Calculations on ZnCdSnO4 (space group Pmc2_1) with RPBE (remark: doubtful: it includes the strain energy of another functional's geometry) yield an energy of mixing from Cd2SnO4 and Zn2SnO4 in the Pbam structure of 47.07 meV/atom.